K1 S1 Tl1 [#11], (100) surface, 11.1 Å thick layer by DFT-LDA => E$_{vac}$ − E$_{CBM}$ 2.3 eV